Computed values

We ran TASK on r2SCAN geometries on the 4H polytype of SiC (P6₃mc) with nitrogen substituted for 2.08% of its carbon atoms (1.0×10²¹ dopants per cm³) (uncharged dopants in a regular array, each on a quasi-cubic site next to 4 silicon atoms, r2SCAN lattice as before doping, 3m symmetry at the dopant, SOC ignored) (remark: not checked against measurements; another form is close in energy, and other methods may prefer it) and found that its band velocity at the Fermi surface normalized to the undoped band's (corrected for the dopant array's band folding) is 1.05, its fraction of spectral weight remaining in the unfolded band at the Fermi surface (FS) is 95 %, its N character of the band at the Fermi surface is 3.0 % and its projected weight of the undoped band on the atom to be replaced, at the Fermi surface is 1.0 %. When R3m InGaZnO4 with Sb substituted for 6.25% of the In atoms (7.7×10²⁰ cm⁻³) (gallium and zinc occupying different crystal layers, neutral dopant superlattice, r2SCAN cell parameters of the undoped host, SOC excluded) is calculated with LAK on r2SCAN geometries (remark: not checked against measurements), the v_doped/v_undoped (conduction band velocity, supercell folding corrected, at the filling level for one electron per dopant) is 0.98, the Bloch spectral weight of the unfolded CB where E_F would lie if each dopant donated one electron is 80 %, the Sb character of the CB (at E_F for 1 e⁻ per dopant) is 3.7 % and the projected weight of the undoped conduction band on the atom to be replaced, at the level one electron per dopant would reach is 1.8 %.